adsorbed Cu monomer on clean ZrO2(-111) (monoclinic phase), non-reacted adsorption configuration
functional: PBEsol
remark: the same calculation in r2SCAN+rVV10 missed its lab check
energy gain on adsorption of an isolated atom, E(slab) + E(free atom) − E(adatom/slab): 1.44 eV

Pt monomer on the bare TiN(111) surface with Ti termination, non-reacted adsorption configuration
functional: PBEsol
remark: the same calculation in r2SCAN+rVV10 missed its lab check; includes a change of the slab's own moment; the program warned about an electronic state; the slab's magnetism may be an artefact
energy gain on adsorption of an isolated atom, E(slab) + E(free atom) − E(adatom/slab): 7.39 eV

a single Al adatom on monolayer MoS2, unreacted with the surface
functional: PBEsol
remark: the same calculation in r2SCAN+rVV10 missed its lab check
energy gain on adsorption of an isolated atom, E(slab) + E(free atom) − E(adatom/slab): 1.65 eV

Ni/GaN(10-10) (single adatom, bare surface), non-reacted adsorption configuration
functional: PBEsol
remark: the same calculation in r2SCAN+rVV10 missed its lab check
energy gain on adsorption of an isolated atom, E(slab) + E(free atom) − E(adatom/slab): 3.27 eV

one Ag atom adsorbed on the bare (0001) surface of α-Al2O3, non-reacted adsorption configuration
functional: PBEsol
remark: the same calculation in r2SCAN+rVV10 missed its lab check
energy gain on adsorption of an isolated atom, E(slab) + E(free atom) − E(adatom/slab): 0.67 eV

single Au adatom on α-cristobalite SiO2(101) with 4.9 F per nm², non-reacted adsorption configuration
functional: PBEsol
remark: the same calculation in r2SCAN+rVV10 missed its lab check
energy gain on adsorption of an isolated atom, E(slab) + E(free atom) − E(adatom/slab): 0.11 eV

isolated Re adatom on single-layer WSe2, non-reacted adsorption configuration
functional: PBEsol
remark: the same calculation in r2SCAN+rVV10 missed its lab check; rests on an intact structure that is metastable against reacting with the surface
energy gain on adsorption of an isolated atom, E(slab) + E(free atom) − E(adatom/slab): 1.51 eV

a single Ir adatom on bare Si(100), with buckled dimers (p(2×2)), including any reaction with the surface
functional: rev-vdW-DF2
remark: the same calculation in r2SCAN+rVV10 missed its lab check; an atom lies within the surface; it reacts with the surface, and a lower structure may well be missing
energy gain on adsorption of an isolated atom, E(slab) + E(free atom) − E(adatom/slab): 6.48 eV